First-principles data

formula & symmetry & method & remark & excess enthalpy over a mechanical mixture of P4/mmm TaTiN$_{2}$ and P4/mmm TaTiP$_{2}$ [meV atom⁻¹] \\
\hline
TaTiPN & I-4m2 & PBE+rVV10L & doubtful: it includes the strain energy of another functional's geometry & 298.6 \\
tetragonal Ta$_{2}$Ti$_{2}$P$_{3}$N & I4/mmm & SevenNet-0 (machine-learned potential) & doubtful: the cell and its end members may not have kept one structure & 130.4 \\
tetragonal Ta$_{2}$Ti$_{2}$PN$_{3}$ & I4/mmm & LDA & doubtful: the cell and its end members may not have kept one structure & 284.6 \\